| Formula | Space group | System | Functional | γ<sub>surf</sub> [J m-2] |
|---|---|---|---|---|
| CoPTe | Pca21 | (100) surface, 11.6 Å film | PBEsol | 1.01 |
| LiFeCl<sub>4</sub> | #82 | (100) face, 8.4 Å thick film | r2SCAN | 0.11 |